First-principles data

orthorhombic Co4 Ni1 Pt1 (space group No. 25) was studied in r²SCAN, where its ΔHf equals -0.04 eV atom⁻¹.
Within HSE, orthorhombic Ge1 Li2 S4 Zn1 (space group No. 42) is found to have a calculated band gap of 3.41 eV. Experiment gives Ge1 Li2 S4 Zn1 (β, monoclinic, Pc) a band gap of 3.49 eV.
Within LDA, orthorhombic Ba1 F5 Pd1 (space group No. 71) (remark: doubtful: it includes the strain energy of another functional's geometry) is found to have a ΔHf of -2.64 eV atom⁻¹.
monoclinic Hf3 S6 Se2 W1 (space group No. 12) was studied in rev-vdW-DF2, where its electronic DOS in a window of about ±0.4 eV centered on the Fermi energy equals 0.361 states/eV per atom.